Computed values

HSE06 on r²SCAN geometries gives an In atom (bonded to 5 O; 3.08 Å from the defect) at an O vacancy holding one H (charge -1; as H on metal; the missing O was bonded to 2 In and 1 Ga; nearest metals Ga at 1.6 Å, In at 1.9 Å, In at 2.4 Å, In at 3.1 Å and Ga at 3.1 Å) in amorphous In-Ga-O with In:Ga = 2:1 (remark: such values missed their lab check, which had only other elements; a learned potential made the glass; metals trap two of the electrons, and in HSE06 such forms are almost never as stable as charge +1) an indium-115 quadrupolar coupling C_Q of -189 MHz.

r²SCAN on HSE06 geometries gives a complex of Y incorporated on the Hf sublattice and Ta incorporated on the Hf sublattice in monoclinic HfO2 (charge -1, spin 1/2, about C1 symmetry, nucleus: O with 1 Ta at 2.03 Å and 2 Hf at 2.07 to 2.12 Å, 2.03 Å from the atom with the most spin) a CQ(¹⁷O) of -1.51 MHz and a spin density integrated over the atom's Voronoi cell of 0.034 electrons.

RPBE on r²SCAN geometries predicts that Mo migration by the vacancy mechanism in V2N (P-31m) (on V's site, paired with a vacancy of V) (remark: the same calculation in r2SCAN missed its lab check; a lower path may be missing) has an activation energy for diffusion with a frozen-in vacancy concentration of 2.36 eV.

HSE06 gives Ir incorporated on the Nb sublattice in ferroelectric LiNbO3 a r_min(Ir–O), charge state q = -2 of 2.03 Å and a Δr(Ir) from the lattice site, q = -2 of 0.18 Å.

optB88-vdW//rev-vdW-DF2 predicts that the reaction HCl* → Cl* + H* on Si-terminated MnP-type RhSi(011) (axes b < a < c) precovered with 8.8 Cl per nm² (periodic surface cell of 1.58 square nanometres) (remark: the same calculation in rev-vdW-DF2 missed its lab check on clean surfaces' barriers; the saddle has no imaginary mode on a rigid slab) has a forward barrier Ea,fwd, referenced to the adsorbed reactant of 0.52 eV and a reverse activation energy relative to the separately adsorbed products of 1.05 eV.

r²SCAN on HSE06 geometries predicts that a complex of a Ga self-interstitial and Mg incorporated on the Ga sublattice in monoclinic Ga2O3 (charge +1, spin 1/2, on the Ga site with 6 O at a mean 2.00 Å, about C1 symmetry, nucleus: O with 4 Ga at 1.90 to 2.11 Å, 1.91 Å from the atom with the most spin) (remark: this charge is never the stable one; in a test radical the isotropic part was over 25% off the all-electron value) has an a_iso(¹⁷O) of -79.2 MHz and an A_dip(¹⁷O) (A∥ = A_iso + 2A_dip) of -9.34 MHz.

HSE06 on r²SCAN geometries predicts that an In atom (neighbours O at 2.12, 2.13, 2.15, 2.19, 2.36 and 2.53 Å; nearest metal In at 3.02 Å; 4.49 Å from the defect) at an O vacancy with one H 3.1 Å away (charge 0; as H on metal; the missing O was bonded to 2 In and 2 Ga; the metals nearest to the vacant site are Zn at 2.2 Å, In at 2.2 Å, In at 2.3 Å, In at 2.5 Å and Ga at 3.6 Å) in amorphous In-Ga-Zn-O (In:Ga:Zn = 3:2:1) (remark: not checked against measurements; a learned potential made the glass; it may ionize in a larger cell; this method's Ga and In couplings were 30 to 70% too small in two measured radicals; the isotropic part lacks core polarization; this form is never the stable one in HSE06) has a Fermi contact term for ¹¹⁵In of 152 MHz, a weakest principal hyperfine coupling to the indium-115 nucleus of 150 MHz, an intermediate-magnitude principal value of the ¹¹⁵In hyperfine tensor of 151 MHz and a strongest principal hyperfine coupling to the indium-115 nucleus of 155 MHz.

transition-state theory on rev-vdW-DF2 with r²SCAN+rVV10's prefactor gives Mo on 1L 1T-ZrS2 (one adsorbed atom) (remark: the same calculation in r2SCAN+rVV10 missed its lab check on barriers; assumes that the spin changes freely along the path) a surface-diffusion hop rate per path, lowest-barrier direction, 25 °C of 4.8e-14 s⁻¹, a surface-diffusion hop rate per path, lowest-barrier direction, 100 °C of 8.4e-09 s⁻¹, a surface-diffusion hop rate per path, lowest-barrier direction, 250 °C of 0.0080 s⁻¹ and a surface-diffusion hop rate per path, lowest-barrier direction, 400 °C of 17 s⁻¹.

PBEsol predicts that Co substituting for Zr at an ⟨a⟩-type edge dislocation on the prismatic plane in Zr (P63/mmc) (b = 1/3⟨11-20⟩, line direction [0001], slip plane (1-100), one defect per 10.2 Å of dislocation line) has a shortest interatomic distance to Co at the core of 2.50 Å, a Löwdin charge on Co at the dislocation core of 0.32 e, a distance of the lowest-energy site from the dislocation core centre of 1.7 Å and an excess Voronoi volume of the lowest-energy site, evaluated in the undecorated dislocation core of -4.2 %.

HSE06 on r²SCAN geometries gives an O atom (bonded to 2 In and 2 Ga at 1.85 to 2.37 Å) in amorphous In-Ga oxide (In:Ga = 1:2) (defect-free, quenched sample 3) (remark: such values missed their lab check; a learned potential made the glass; the sign means little, as η is near 1) an oxygen-17 quadrupolar coupling C_Q of -1.84 MHz.

binary-encounter-Bethe (BEB) theory on G0W0 levels//ωB97X-D3(BJ) predicts that gaseous RuFCl3 (name: trichlorofluororuthenium) (remark: not checked against measurements; a ground state's spin is unsure) has a maximum total electron-impact ionization cross section of 16.0 Å² and an electron ionization (EI) cross-section peak energy of 78 eV.

HSE06 predicts that Be incorporated on the Zr sublattice in monoclinic ZrO2 (M_tot = 0 μ_B at q = 0, M_tot = 1 μ_B at q = -1, metastable state at q = 0) (remark: it has rearranged away from the named sites; the same atoms are lower as another defect; one charge is never the lowest (negative U); from an extrapolated curve; such values missed their lab check) has a reorganisation energy λ for q = 0, starting at the q = -1 equilibrium geometry of 2.60 eV, a Huang-Rhys parameter for charge state 0, from the relaxed geometry of charge state -1 of 42, a reorganisation energy λ for q = -1, starting at the q = 0 equilibrium geometry of 4.33 eV and a Huang-Rhys parameter for charge state -1, from the relaxed geometry of charge state 0 of 110.

HSE06 on r²SCAN geometries predicts that a Ga atom (bonded to 4 O; 3.25 Å from the defect) at interstitial H (charge +1; as a hydroxyl; nearest metals Zn at 2.3 Å, Zn at 2.5 Å, Ga at 2.7 Å, Ga at 3.0 Å and In at 3.0 Å) in amorphous InGaZnO4 (cooled at 270 K/ps) (remark: such values missed their lab check; a learned potential made the glass) has a ⁷¹Ga NMR quadrupolar coupling parameter C_Q of -24.2 MHz.

rev-vdW-DF2 gives AlCl3 adsorbed on Al-terminated RuAl(100) precovered with 1.9 dmbd per nm² (1.61 nm² cell, dmbd: 2,3-dimethylbutadiene) a smallest bond length between Al of the adsorbate and Ru of the surface of 2.48 Å, a shortest Al(adsorbate)–Al(surface) bond length of 2.67 Å, a smallest bond length between Cl of the adsorbate and Al of the surface of 2.41 Å and a longest Al–Cl bond in the adsorbed species of 2.32 Å.

HSE06 gives Ga on Ti's site next to interstitial H in rutile TiO2 (P42/mnm) (charge -1, spin 1/2, about C1 symmetry, nucleus: Ti with 6 O at 1.95 to 2.04 Å, with the most spin) a spin density integrated over the atom's Voronoi cell of 0.720 electrons, an atomic s spin population ρs (PAW sphere) of 0.007 electrons, an integrated p spin density inside the atomic PAW sphere of 0.006 electrons and a d contribution to the site's PAW-sphere spin magnetisation of 0.700 electrons.

r²SCAN gives a Ga atom (bonded to 4 O; 3.37 Å from the defect) at interstitial H (charge +1; as a hydroxyl; nearest metals Ga at 2.4 Å, Ga at 2.6 Å, Zn at 2.6 Å, Ga at 2.6 Å and Zn at 3.2 Å) in amorphous Ga-Zn-O with Ga:Zn = 2:1 (remark: such values missed their lab check; a learned potential made the glass) a ⁷¹Ga NMR quadrupolar coupling parameter C_Q of -18.1 MHz and an asymmetry parameter η of the electric field gradient tensor of 0.32.

r²SCAN gives WC (P-6m2) (WC-type structure, under a constant hydrostatic pressure of 4 GPa, in shear on (0001) along [1-100], other stresses relaxed, stress and strain counted from the hydrostatic state) a strain enthalpy ΔH at shear strain γ = 15.7% of 228.7 meV/atom, a strain enthalpy ΔH at shear strain γ = 17.5% of 270.6 meV/atom and a strain enthalpy ΔH at shear strain γ = 21% of 346.7 meV/atom.

PBEsol ΔSCF on r²SCAN+rVV10 geometries predicts that an F atom (bonded to Ti; one of 2 alike) of intact adsorbed TiF4 on clean (001)-oriented C54 TiSi2 surface (coverage 0.64 × 10¹⁴ cm⁻²) (remark: not checked against measurements; the thin slab distorts; the surface is metastable, as it has a lower form) has a F 1s binding energy shift relative to F bonded to Ti in gas-phase TiF4 (work function of the adsorbate-free surface added) of -4.96 eV.

TASK on r²SCAN+rVV10 geometries predicts that a shorted parallel-plate capacitor made of (0001)-oriented WZ AlN and (111)-oriented, titanium-terminated TiN electrodes (8 cation planes thick, rock-salt TiN strained to fit the film, abrupt single-domain model, with 1 N added for each outermost cation at its top interface, polarized toward the top interface) (remark: not checked against measurements; sensitive to spin in the reference capacitor) has a ΔΦBn (top interface, vs. stoichiometric interface) of 0.59 eV.

r²SCAN on r²SCAN+rVV10 geometries predicts that a surface O atom (bonded to 3 Al, and to B of the adsorbate; level with the adsorbate-free surface's top heavy atom) beside intact adsorbed BH3 on pristine α-Al2O3(0001) (coverage 0.73 × 10¹⁴ cm⁻²) has a ground-state QTAIM charge of O of -1.66 e and a Q_Bader of O (final state, incl. core-hole charge) of -0.96 e.

r²SCAN predicts that a Ga atom (bonded to 4 O; 3.04 Å from the defect) at an O vacancy (charge +2; the missing O was bonded to 2 Ga and 1 Zn; nearest metals Zn at 2.1 Å, Ga at 2.3 Å, Ga at 2.9 Å, Ga at 3.0 Å and Zn at 3.7 Å) in amorphous In-Ga-Zn-O (In:Ga:Zn = 1:2:1) (remark: not checked against measurements; a learned potential made the glass; without the cell's charged background, about 0.2 eV higher per unit of positive charge; with the core hole its sign may differ) has an initial-state Ga 1s core-level binding energy shift relative to the Ga average in the defect-free film of 0.40 eV and a change in the atom's initial-state Ga 1s binding energy on introducing the defect of 0.37 eV.

r²SCAN predicts that a complex of H at an interstitial site and a Si vacancy in 3C-SiC (3C polytype, charge -1, C3v symmetry, local vibrational mode: the highest of 2, mainly a stretch of C-H) has a harmonic frequency shift on replacing the defect's hydrogen with deuterium of -801.7 cm-1, a ν(H)/ν(D) (harmonic, H → D at the defect) of 1.364 and a change in harmonic vibrational frequency when carbon-13 replaces one carbon-12 atom 1.10 Å from the defect's hydrogen of -8.3 cm-1.

r²SCAN on r²SCAN+rVV10 geometries predicts that a surface O atom (bonded to H and Si, and to Ga of the adsorbate; donating an H bond to O; 0.1 Å below the adsorbate-free surface's top heavy atom) beside intact adsorbed GaCl3 on silanol-terminated α-quartz SiO2(0001) slab (geminal SiOH: 9.7 nm⁻²) (coverage 0.70 × 10¹⁴ cm⁻²) has a ground-state QTAIM charge of O of -1.48 e and a Q_Bader of O (final state, incl. core-hole charge) of -0.89 e.

HSE06 on r²SCAN geometries predicts that BP (F-43m) with O on 6.25% of the P sites (2.7×10²¹ cm⁻³) (periodic array of neutral dopants, at the undoped r2SCAN lattice, site symmetry 3m, no spin-orbit coupling) (remark: not checked against measurements) has a doping-induced shift of the lowest level of the split valence band edge (majority spin) of -0.402 eV, a spectral weight carried by the lowest level split from the top of the valence band, for majority spin of 16 %, a shift of the second-lowest majority-spin VBM-derived level upon doping of -0.250 eV, a majority-spin spectral weight of the second-lowest VBM sublevel of 58 %, a doping-induced shift of the third-lowest split valence-band-edge level (majority spin) of 0.506 eV and a majority-spin spectral weight of the third-lowest level of the split top of the valence band of 14 %.

r²SCAN predicts that the Σ3 (110) twist grain boundary in bcc Mo (pulled along its normal at 0 K with the lateral lattice held, 39-site bicrystal 2.7 Å across at its narrowest with boundaries 15 Å apart, 450 eV cutoff, strain counted from the clean bicrystal's length, tension positive) has a normal stress at 0% strain of 0.0 GPa, a normal stress at 3% strain of 11.7 GPa, a normal stress at 6% strain of 21.3 GPa, a normal stress at 9% strain of 28.4 GPa, a normal stress at 12% strain of 33.8 GPa and a normal stress at 15% strain of 37.8 GPa.

PBE0-D3(BJ)/SMD//B3LYP-D4 predicts that the aqueous cleavage of the Si-H bond of SiH(NH2)2-H (a cluster model of hydrogen-rich nitride or polysilazane) by OH⁻ (3 further explicit waters, etchant at 1 mol/L, associative path) (remark: this method missed its lab check; the change with temperature is unreliable) has a log10 k (Eyring, per bond, k in s⁻¹, 80 °C, 1 M etchant) of 2.9.

B3LYP-D4/C-PCM gives the third transition state in the aqueous cleavage of the Si-N bond of SiF3-NHSiF3 (a cluster model of silicon nitride) by HF with H3O⁺ (3 further explicit waters, etchant at 1 mol/L, its parts already together, associative path; at this point: Si-N breaks) a d(Si–N) for the bond to the leaving group of 2.570 Å and a magnitude of the imaginary wavenumber of 87 cm-1.

r²SCAN-D4//ωB97X-D3(BJ) predicts that the gas-phase addition step Nb((CH3)3CN)(N(CH3)2)3 + BCl3 → Nb(BCl2NC(CH3)3)(N(CH3)2)3Cl (remark: not checked against measurements) has a relative enthalpy ΔH of the singlet TS in step 2 of 2 at 298 K (separated reactants as zero) of -99.0 kJ mol⁻¹.

r²SCAN gives an extra Re atom in amorphous Hf41Si11N48 (relaxed from the largest voids, mean over sites) (remark: this method missed its lab check; a learned potential made the glass; single hops understate the barrier to diffusion) a smallest single-jump activation barrier of 1.56 eV and a solution energy at the transition state of the lowest-barrier hop (bulk Re reference) of 2.72 eV.

RPBE gives a threefold-coordinated Si atom with one dangling bond and three O neighbours, near the interface between SiO2 and Si0.75Ge0.25(110) strained to the Si lattice (4.3 Å into the amorphous SiO2 from interface 2, total charge 0, reaction: Si-H + HCl → Si-Cl + H2) (remark: one path at one site in one model; the reactants have a lower arrangement; not checked against measurements) a forward reaction barrier of 0.88 eV and a reaction energy of -1.61 eV.

r²SCAN gives a Zn atom (bonded to 4 O; 3.97 Å from the defect) at an O vacancy (charge 0; the missing O was bonded to 3 Ga; nearest metals Ga at 1.5 Å, Ga at 1.6 Å, Ga at 2.1 Å, Ga at 3.6 Å and Ga at 3.7 Å) in amorphous Ga-Zn-O with Ga:Zn = 5:1 (remark: not checked against measurements; a learned potential made the glass; with the core hole its sign may differ) an initial-state Zn 1s core-level binding energy shift relative to the Zn average in the defect-free film of 0.09 eV and a change in the atom's initial-state Zn 1s binding energy on introducing the defect of 0.28 eV.

HSE06 gives an As vacancy near the interface of HfO2 on In-terminated InAs(001) (8.1 Å into the InAs from interface 1, the upper cation-terminated (001) face of InAs against HfO2, at a site bonded to 4 In, Fermi level at the VBM of InAs, against grey As) (remark: one site in one model; not checked against measurements) a defect formation energy in charge state +3 of 2.01 eV, a defect formation energy in charge state +2 of 2.37 eV, a defect formation energy in charge state +1 of 2.15 eV, a defect formation energy in charge state 0 of 2.92 eV, a defect formation energy in charge state -1 of 3.49 eV and a defect formation energy in charge state -2 of 4.67 eV.